| Crystal | Symmetry | System | Functional | Remark | Result | experimental value |
|---|---|---|---|---|---|---|
| Pb6S3Se2Te | C2/m | (100) slab, 12.8 Å film | DFT-PBE | doubtful: it includes the strain energy of another functional's geometry | γ_surf 0.28 J m⁻² | - |
| B20 CoSi | P213 | (001) slab, 8.8 Å film | WC | - | workfunction 4.43 eV | CoSi (P213): work function 4.87 eV (polycrystal) |
| Al6As7Ga2P | Cm | - | GFN1-xTB (tight binding) | - | longitudinal sound velocity v_l (polycrystalline) 5.099 km/s; transverse acoustic velocity v_T in polycrystalline form 2.715 km/s; θ_D^el 321.8 K | - |
| CaFeH6Mg | F-43m | aluminum-on-iron substitution, 1 in 4 | DFT-r2SCAN | - | computed largest spacing between adjacent energy levels near the Fermi level 1.389 eV; computed energy of the lowest unoccupied state relative to the highest occupied state 0.000 eV | - |
| ordered Si0.125Ge0.875 | P-43m | phosphorus-on-germanium substitution (next to 4 Ge), 1 in 56 | DFT (LDA) | doubtful: it includes the strain energy of another functional's geometry | ΔE_sub 0.23 eV | - |
| Nb2SSe7Ta2 | Cm | atomically thin sheet, 2 layers | DFT-PBEsol | - | N(E) within ~0.2 eV of E_F 0.552 states/eV per atom | - |
| AuPd | R-3m | silver-on-palladium substitution, under +0.8% of biaxial strain in the (0001) plane ({111} on the underlying cubic axes), 1 in 16 | DFT-PBEsol | - | lattice constant a 2.840 Å; cell length c 13.62 Å; doped-site bond distance d_avg, averaged over the 12 nearest neighbours 2.833 Å; lattice volume change on a per-atom basis 0.078 % | - |
| BiSb3Se3Te3 | Cm | atomically thin sheet, 2 layers | PET-OMAD-S+D3(BJ) (machine-learned potential) | - | energy of cleavage 0.72 J m⁻² | - |